First-principles data

## glassy InGaZnO₄, In atom (bonded to 5 O; 2.94 Å from the defect) at interstitial H (charge +1; as a hydroxyl; nearest metals Zn at 2.2 Å, Zn at 2.4 Å, Zn at 2.7 Å, In at 2.7 Å and In at 2.9 Å)
r²SCAN results
remark: such values missed their lab check, which had only other elements; a learned potential made the glass; the sign means little, as η is near 1
quadrupole coupling C_Q of ¹¹⁵In: 219 MHz
field-gradient asymmetry η: 0.92